Simulation summary

Calculations on Ag₂AuZr (I4/mmm) with PBEsol (remark: without LO-TO splitting) yield a top optical phonon of 195 cm⁻¹.
Calculations on CuAl2-type BFe₂ (pressure: 8 GPa) with r2SCAN (remark: without LO-TO splitting) yield a top optical phonon of 604 cm⁻¹.
Calculations on Ag₂Br₂HgI₂ (P1) (under biaxial strain of +1.5% in the (010) plane) with r2SCAN (remark: without LO-TO splitting) yield a top optical phonon of 142 cm⁻¹.
With MACE-MPA-0 (machine-learned potential), we obtain for AgInGeSe4 (I-4) (+0.5% uniaxial strain along [001]) (remark: without LO-TO splitting) a top optical phonon of 233 cm⁻¹.